Calculated properties

| crystal | case | functional | remark | result |
|---|---|---|---|---|
| pristine β-Si3N4(0001) | surface N atom (bonded to 2 Si, and to Si of the adsorbate; 0.2 Å below the adsorbate-free surface's top heavy atom) beside reacted SiHCl3 (split into Cl2HSi (on N and Si) and Cl (on Si)), coverage 0.67 per nm² | HSE06 ΔSCF on r2SCAN+rVV10 geometries | its lab check passed, but had no case like this; the surface is metastable, as it has a lower form; other products may be lower | EB(N 1s) (adsorbate-free surface E_vac = 0, calibrated to one experimental line) 403.70 eV; EB(N 1s) − EB(substrate N 1s) 1.04 eV |
| cyclo[C(CHCH2)CHCHCHCH]_ads → cyclo[C(CHCH)CHCHCHCH]_ads + H_ads at the Al/Ru-terminated RuAl(110) surface | - | r2SCAN+rVV10//rev-vdW-DF2 | the same calculation in rev-vdW-DF2 missed its lab check; the slab's lower magnetic state isn't used | Ea from the adsorbed reactant 0.25 eV |
| hafnon (HfSiO4) | Si-site Cu | G0W0@r2SCAN + r2SCAN relaxation energies | less sure for a partly filled d or f shell; an unsure finite-size correction; the host's gap may be too narrow; not converged with the cell's size; not checked against measurements | (3-/2-) triple acceptor level above the valence band 6.47 eV |
| Nb_6/graphene | lowest form found, unreacted with the surface | r2SCAN+rVV10 | this method missed its lab check; the program warned about an electronic state | energy cost of splitting off one atom as an isolated adatom 4.09 eV |
| Ga_As centre near the interface of Al2O3-capped In0.5Ga0.5As(110) | 3.1 Å into the In0.5Ga0.5As from interface 1, the upper (110) face of In0.5Ga0.5As against Al2O3, at a site bonded to 2 Ga + 2 In | HSE | one site in one model; one charge is only metastable; this method missed its lab check | defect transition level above the valence band of In0.5Ga0.5As for charge +1 → 0, without lattice relaxation after the transition 0.23 eV; E_relax after vertical transition (+1 → 0) 0.31 eV; mass-weighted displacement ΔQ between charge states +1 and 0 4.6 amu^½ Å |
| Pt(CH2CHCH2)2/CH3CH2OH thermal ALD process for Pt on Pt(111) | doses: 10 Pa for 2 s then 100 Pa for 10 s, with 5 s purges | a mean-field microkinetic model on rev-vdW-DF2 (worse than guessing on published processes) | this model missed its lab check; the precursor already loosens a ligand as it lands; the model has no sink for the precursor's carbon, so any that stays limits growth; self-limited growth, with solid C favoured; growth that counts as self-limited may still rise with the dose | net Pt GPC at 300 °C 1.1 atoms/nm² |
| amorphous As2Se3 | one CO molecule, at one cell's lowest site, centred 3.2 Å from the nearest atom of the undisturbed glass, closest contact O to As 3.23 Å, at rest | r2SCAN+rVV10 | a learned potential made the glass | guest harm. vib. freq. (highest, glass fixed) 2130 1/cm; guest harm. vib. freq. (2nd highest, glass fixed) 150 1/cm; 3rd largest harmonic wavenumber of the guest species with the host immobilized 120 1/cm; 4th largest harmonic wavenumber of the guest species with the host immobilized 80 1/cm; 5th largest harmonic wavenumber of the guest species with the host immobilized 70 1/cm; 6th largest harmonic wavenumber of the guest species with the host immobilized 40 1/cm |
| gaseous V(iPr)Cl3 | name: trichloro(isopropyl)vanadium | binary-encounter-Bethe (BEB) theory on G0W0 levels//ωB97X-D3(BJ) | not checked against measurements | rate coefficient for ionization by electron impact (Maxwell–Boltzmann distribution, k_BT_e = 2 eV) 4.1e-16 m³/s; rate coefficient for ionization by electron impact (Maxwell–Boltzmann distribution, k_BT_e = 3 eV) 3.9e-15 m³/s; rate coefficient for ionization by electron impact (Maxwell–Boltzmann distribution, k_BT_e = 5 eV) 2.8e-14 m³/s; rate coefficient for ionization by electron impact (Maxwell–Boltzmann distribution, k_BT_e = 10 eV) 1.5e-13 m³/s |
| metathesis reaction Sc(C2H5)Br2 + Zn(C2H5)2 → Sc(C2H5)2Br + Zn(C2H5)Br in the gas phase | - | r2SCAN-D4//ωB97X-D3(BJ) | not checked against measurements | ΔrH(298 K) 48.5 kJ mol⁻¹ |
| subsurface interstitial O under the Co/Si-terminated CoSi2(110) surface | the most weakly bound atom of an adsorbed layer of 9.9 O atoms/nm² (8 per cell), with the others left on the surface, most stable site up to 2.15 Å deep | r2SCAN+rVV10 on rescaled rev-vdW-DF2 geometries | the same calculation in rev-vdW-DF2 missed its lab check on pure metals; metastable, as a structure with a displaced host atom lies lower | energy relative to the O adatom 1.08 eV |
| isolated Pd adatom on Rh(110) | - | transition-state theory on r2SCAN+rVV10 with PBEsol's prefactor | this method missed its lab check on barriers; the slab's magnetism may be an artefact | adatom hop rate per path along the second-easiest diffusion direction at 25 °C 1.2e-11 s⁻¹; adatom hop rate per path along the second-easiest diffusion direction at 100 °C 5.8e-07 s⁻¹; adatom hop rate per path along the second-easiest diffusion direction at 250 °C 0.12 s⁻¹; adatom hop rate per path along the second-easiest diffusion direction at 400 °C 110 s⁻¹ |
| bixbyite In2O3 | O-site C paired with an interstitial H atom, charge 0, spin 1/2, about C1 symmetry, nucleus: In with 5 O at 2.14 to 2.26 Å and 1 C at 2.20 Å, 2.2 Å from the atom with the most spin | DD-PBE0 on HSE06 geometries | this charge is never the stable one; the isotropic part lacks core polarization | A_iso(¹¹⁵In) -49.9 MHz; b(¹¹⁵In) (A∥ = a + 2b) 13.8 MHz |
| bare Re(0001) | ordered monolayer of the thiol C12H26S (R-SH → RS* + ½ H2, R = dodecyl), 4.36 molecules per nm², 2 per cell | optB88-vdW on rev-vdW-DF2 geometries | not checked against measurements; noisy by about 0.05 eV | substrate work function before coating 5.26 eV |
| RhCl(CO)2* dissociation to RhCl(CO)* and CO* on Al–Rh-terminated RhAl(110) with an adlayer of 15.8 Al atoms nm⁻² | 1.01 nm² cell | harmonic transition-state theory on rev-vdW-DF2 | this method missed its lab check on clean surfaces' barriers; the barrier may be far too high, as the path may not begin at the reactant's lowest pose; the saddle has no imaginary mode on a rigid slab; the surface itself rearranges; may be too fast, as any rise to the separated fragments isn't counted | reactive sticking coefficient at 300 °C (log10) 0.0 |
| SiH(CH3)(NH2)2 + NH3 → SiH(NH2)3 + CH4 protolysis transition state in the gas phase | singlet path | ωB97X-D3(BJ) | - | length of the breaking Si–C bond 2.36 angstrom; MBO of the breaking Si–C bond 0.51; length of the breaking H–N bond 1.20 angstrom; MBO of the breaking H–N bond 0.54; forming Si–N bond length 1.87 angstrom; forming-bond Si-N Mayer BO 0.71 |
| surface-hydroxylated bixbyite-structured Y2O3(111) bearing 3.1 bridge-bonded OH per nm² | F atom (in C5HF6O2; bonded to C; one of 6 alike) of reacted hexafluoroacetylacetone (enol) (split into C5HF6O2 (on Y) and H (on O)), coverage 0.52 per nm² | r2SCAN on r2SCAN+rVV10 geometries | other products may be lower | ground-state QTAIM charge of F -0.66 e; Bader charge on F in the core-hole state, including the charge of the hole 0.07 e; Bader electron gain ΔN of the adsorbate in response to core ionization (overestimates the transferred charge) 0.09; initial-state ΔBE(F 1s) range across like atoms (max − min) 0.29 eV |